DFT results

We ran r2SCAN+rVV10 on perovskite SrTiO3 with 3 Ba for Sr in 4 formula units (lowest arrangement found, (111) film clamped to the lattice of SrRuO3, space group Pm, pseudocubic axes a ≤ b ≤ c) (remark: not checked against measurements; for one orientation of the dopants; the cell is polar, so this may be a frozen ferroelectric's response; omits the quantum motion that keeps real SrTiO3 non-polar; includes local shifts around the defects) and found that its ionic polarization from formal charges is 17.6 μC/cm².
We ran LDA on TiO2:Al (rutile, 2 Al_Ti + 1 V_O in 16 f.u.) (lowest arrangement found, (110) film at 0% biaxial strain, space group Fmm2, the ideal rutile cell's axes a ≤ b) (remark: not checked against measurements; functionals disagree on whether it's polar; for one orientation of the dopants; the cell is polar, so this may be a frozen ferroelectric's response; undoped rutile TiO2 comes out much too soft; includes local shifts around the defects) and found that its ionic polarization from formal charges is 7.9 μC/cm².